Calculated properties

r2SCAN+rVV10 run on Pb₂MoO₈S (100) surface (No. 82) finished: surface energy = 0.7 J/m2
DFT (r2SCAN) run on AgAl2 (Fm-3m), (100) surface finished: surface energy = 1.2 J/m2
r2SCAN+rVV10 run on TlSbF₆ (11-20) surface (No. 148) finished: surface energy = 0.2 J/m2
DFT (r2SCAN) run on Mn2Co3Al (Cmmm), (131) surface finished: surface energy = 2.4 J/m2
DFT (r2SCAN) run on Ni6RuZn (I41/amd), (101) surface finished: surface energy = 2.4 J/m2
r2SCAN+U run on Ti₄MnSr₃O₁₂ (112) surface (No. 137) finished: surface energy = 1.6 J/m2
r2SCAN+rVV10 run on RaO₂ (001) surface (No. 139) finished: surface energy = 0.5 J/m2
r2SCAN+rVV10 run on Bi₂InBa₂F (111) surface (No. 19) finished: surface energy = 0.6 J/m2
DFT (r2SCAN) run on LiMgMn2Te4 (I-4), (001) surface finished: surface energy = 0.3 J/m2
DFT (r2SCAN) run on AlZr₃Ge₂Si₃ (103) surface (No. 63) finished: surface energy = 1.6 J/m2
DFT (r2SCAN) run on ZnNi₂Mg₃La₃ (20-21) surface (No. 189), no spin finished: surface energy = 0.9 J/m2
DFT (r2SCAN) run on Sr₁₅CuO₃₂ (021) surface (No. 12) (remark: perhaps lowered by a distortion) finished: surface energy = 0.6 J/m2
r2SCAN+rVV10 run on Al₂CuNaTe₄ (102) surface (No. 82) finished: surface energy = 0.4 J/m2
r2SCAN+rVV10 run on Ba₂SbF (10-14) surface (No. 166) (remark: perhaps lowered by a distortion) finished: surface energy = 0.3 J/m2
DFT (r2SCAN) run on LaZr2CN2 (P-3m1), (01-12) surface finished: surface energy = 1.2 J/m2
r2SCAN+rVV10 run on SnBaAs₂ (111) surface (No. 140) finished: surface energy = 0.7 J/m2
DFT (r2SCAN) run on In₆Zn₄Se₁₃ (211) surface (No. 217) (remark: perhaps lowered by a distortion) finished: surface energy = 0.2 J/m2
DFT (r2SCAN) run on BeMg₁₅Si₁₆As₂₄P₈ (-122) surface (No. 1) finished: surface energy = 0.8 J/m2
DFT (r2SCAN) run on ScRhTe (P63mc), (0001) surface finished: surface energy = 0.9 J/m2
r2SCAN+rVV10 run on Si3O3(PO4)2 (P-3c1), (0001) surface finished: surface energy = 1.5 J/m2
r2SCAN+rVV10 run on W₅N₆ (10-13) surface (No. 193) finished: surface energy = 3.2 J/m2
r2SCAN+rVV10 run on In₂SiF₆ (111) surface (No. 225) finished: surface energy = 0.2 J/m2
DFT (r2SCAN) run on Al₂RuMg (110) surface (No. 225) finished: surface energy = 1.1 J/m2
DFT (r2SCAN) run on Sc6Ta2C7 (C2/m), (221) surface finished: surface energy = 1.4 J/m2